Simulation summary

Crystal	Case	Theory	Remark	Result
PtSSe stacked AbC BaC on a PtSe$_{2}$ layer, its Se side down and S side up (Se-Pt-S)	stacking listed bottom to top, anions in uppercase, layers strained to a common in-plane lattice constant	LDA	not checked against measurements	calculated band gap 0.58 eV
rs-GaN with 4.17 cation% Fe	zero pressure, one Ga$_{46}$Fe$_{2}$N$_{48}$ SQS	HSE06 on r2SCAN+rVV10 geometries	this method missed its lab check	calculated band gap (counting any defect levels) 1.76 eV
h-BN-like bulk Al$_{0.67}$Sc$_{0.33}$N (layers kept flat) with 8.33% cation-site Hf and 8.33% anion-site C substitution	zero pressure, one Al$_{28}$Sc$_{16}$Hf$_{4}$C$_{4}$N$_{44}$ SQS	r2SCAN	the same calculation in HSE06 missed its lab check	calculated band gap (counting any defect levels) 0.97 eV
polar orthorhombic (Pca21) Hf0.25Zr0.75O2 with La on 6.25% of the cation sites and compensating vacancies on 1.56% of the O sites	stress-free, one quasi-random Zr23Hf7La2O63 cell, uniform polarization reversal through the tetragonal structure	HSE06 on r2SCAN+rVV10 geometries	-	calculated band gap (at the transition state) 5.01 eV
Hf$_{0.5}$Zr$_{0.5}$O$_{2}$ in the antipolar Pbca structure, dual-substituted on the cation sublattice with 6.25% Ge and 6.25% Ti	zero pressure, one Hf$_{14}$Zr$_{14}$Ge$_{2}$Ti$_{2}$O$_{64}$ SQS	PBEsol	not checked against measurements	calculated band gap (counting any defect levels) 2.84 eV
polar orthorhombic (Pca21) Hf0.25Zr0.75O2 with Si on 3.12% of the cation sites	stress-free, one quasi-random Zr24Hf7SiO64 cell	HSE06	not checked against measurements	calculated band gap (counting any defect levels) 5.62 eV
layered hexagonal (held flat) Al0.67Sc0.33N with Ca on 8.33% of the cation sites and Ti on 8.33% of the cation sites	stress-free, one quasi-random Al24Sc16Ti4Ca4N48 cell	r2SCAN+rVV10	the same calculation in HSE06 missed its lab check	calculated band gap (counting any defect levels) 1.03 eV
(Na, In) co-doped layered hexagonal ZnO with 16.7% Na and 16.7% In on the cation sites, layers held flat	zero pressure, one Zn$_{32}$Na$_{8}$In$_{8}$O$_{48}$ SQS	r2SCAN+rVV10	the same calculation in HSE06 missed its lab check	calculated band gap (counting any defect levels) 0.66 eV
wurtzite BeO containing 33.3 at.% zinc relative to total cations	σ = 0, Be$_{32}$Zn$_{16}$O$_{48}$ SQS (one configuration), homogeneous P reversal, wurtzite → h-BN-like → inverted wurtzite	HSE06 on r2SCAN+rVV10 geometries	-	calculated band gap (at the transition state) 4.74 eV
rs-AlN with 4.17 cation% Ga and 4.17 cation% La	zero pressure, one Al$_{44}$Ga$_{2}$La$_{2}$N$_{48}$ SQS	LDA	the same calculation in HSE06 missed its lab check	calculated band gap (counting any defect levels) 3.59 eV
rs-AlN with 4.17 cation% Sr and 4.17 cation% Si	zero pressure, one Al$_{44}$Sr$_{2}$Si$_{2}$N$_{48}$ SQS	PBEsol	the same calculation in HSE06 missed its lab check	calculated band gap (counting any defect levels) 3.34 eV
monoclinic (P21/c) ZrO2 with Ge on 3.12% of the cation sites and Sn on 3.12% of the cation sites	stress-free, one quasi-random Zr30GeSnO64 cell	HSE06	not checked against measurements	calculated band gap (counting any defect levels) 5.20 eV
vanadium and nitrogen co-doped monoclinic ZrO$_{2}$ (P21/c) with cation-site and anion-site dopant fractions of 12.5% and 6.25% respectively	zero pressure, one Zr$_{28}$V$_{4}$O$_{60}$N$_{4}$ SQS	LDA	not checked against measurements	calculated band gap (counting any defect levels) 1.98 eV
In-substituted GaN in the layered hexagonal phase, kept flat, with In at 8.33% cation-site occupancy	pinned to the wurtzite polymorph's (0001) surface mesh, biaxial in-plane strain of +2%, cation disorder from a single Ga$_{44}$In$_{4}$N$_{48}$ SQS	HSE06 on r2SCAN+rVV10 geometries	this method missed its lab check	calculated band gap (counting any defect levels) 2.73 eV
an SnS-type monolayer of Pb2SeTe (Pb and Se above, Pb and Te below)	relaxed from a polar start	HSE06 on r2SCAN+rVV10 geometries	not checked against measurements	calculated band gap 1.52 eV
Hf$_{0.5}$Zr$_{0.5}$O$_{2}$:(Sc,H) in the polar Pca2₁ phase, 6.25% cation-site Sc and 3.12% anion-site H	zero pressure, one Hf$_{15}$Zr$_{15}$Sc$_{2}$O$_{62}$H$_{2}$ SQS	HSE06	not checked against measurements	calculated band gap (counting any defect levels) 5.61 eV
bilayer of GaSe-type GaInSe2 (Se-In-Ga-Se from the bottom) on GaSe-type GaInSe2 (Se-Ga-In-Se from the bottom) in AbbA BccB stacking	stacking notation starts at the bottom, capitals mark anions	LDA	not checked against measurements	calculated band gap 1.08 eV
polar orthorhombic (Pca21) HfO2 with La on 6.25% of the cation sites and W on 3.12% of the cation sites	stress-free, one quasi-random Hf29La2WO64 cell	HSE06	not checked against measurements	calculated band gap (counting any defect levels) 4.16 eV
rs-AlN with 12.5 cation% Mg and 4.17 cation% W	zero pressure, one Al$_{40}$Mg$_{6}$W$_{2}$N$_{48}$ SQS	PBEsol	the same calculation in HSE06 missed its lab check	calculated band gap (counting any defect levels) 1.02 eV
rock-salt SrO with 2 Ba for Sr in 16 formula units	one quasi-random cell, stress-free, space group Fmmm	HSE06 on r2SCAN+rVV10 geometries	not checked against measurements	calculated band gap 4.44 eV
single quintuple layer of Al$_{2}$SeTe$_{2}$ in the α-In$_{2}$Se$_{3}$ type with Se-Al-Te-Al-Te atomic sheets from the bottom	reversed form, fourfold metal above, in the cell of the polar form with fourfold metal below	r2SCAN	not checked against measurements	calculated band gap 1.30 eV
Be and Ti co-doped wurtzite AlN (25% and 25% of cation sites, respectively)	σ = 0, Al$_{24}$Be$_{12}$Ti$_{12}$N$_{48}$ SQS (one configuration), homogeneous P reversal, wurtzite → h-BN-like → inverted wurtzite	HSE06 on r2SCAN+rVV10 geometries	-	calculated band gap (at the transition state) 1.23 eV
polar orthorhombic (Pca21) Hf0.5Zr0.5O2 with Sc on 12.5% of the cation sites and compensating vacancies on 3.12% of the O sites	(111) film at 0% biaxial strain, one quasi-random Hf14Zr14Sc4O62 cell, uniform polarization reversal with the polar and spacer layers swapping roles	HSE06 on r2SCAN+rVV10 geometries	-	calculated band gap (at the transition state) 5.40 eV
Zr-substituted wurtzite AlN (cation-site fraction 6.25%) with compensating cation vacancies (cation-site fraction 2.08%)	(0001) film, +3% biaxial strain, Al$_{44}$Zr$_{3}$N$_{48}$ SQS cell, homogeneous polarization switching via the h-BN-like structure	HSE06 on r2SCAN+rVV10 geometries	-	calculated band gap (at the transition state) 3.79 eV